First-principles data

1. Mo(110) surface with a 1/2 ML (2×1) oxygen overlayer in threefold sites, surface Mo atom (bonded to O and 10 Mo, and to Cl of the adsorbate; 1.1 Å below the adsorbate-free surface's top heavy atom; one of 3 alike) beside intact adsorbed TiCl4, coverage 0.89 per nm²: r2SCAN+rVV10 (remark: partly dissociated, with a bond stretched by over 18%; at best metastable, as a reacted form is lower) Mo–O bond length 2.15 Å, min. Mo-Mo bond distance 2.63 Å, upper end of the Mo–Mo bond-length range 3.20 Å, bond length between surface Mo and adsorbate Cl 2.60 Å